First-principles data

* YZrAg4 in P4/mmm, #123: DFT-r2SCAN Drude plasma frequency 3.08 eV, Fermi velocity v_F (rms) 4.89 ×10⁵ m/s, product of electrical resistivity ρ and carrier mean free path λ 26.8 ×10⁻¹⁶ Ω m², plasma frequency along the direction where it is lowest 1.79 eV, maximum Drude plasma frequency 3.56 eV, resistivity scaling figure of merit ρλ for the best axis 20.6 ×10⁻¹⁶ Ω m²